Computed values

[r2SCAN with half a core hole] low-density non-crystalline InGaZnO4 (mass density 5.24 g/cm³), O atom (neighbours In at 2.05 Å (which has 4 O), In at 2.08 Å (5 O), In at 2.13 Å (6 O)), defect-free, quenched sample 8, 1 eV broadening, energy scale calibrated to ZnO's measured peak (remark: not checked against measurements; a learned potential made the glass): cross section at the 1st of 2 maxima in the O K-edge NEXAFS spectrum = 1.06 Mb, σ_peak (O K-edge, 2nd of 2 peaks) = 0.94 Mb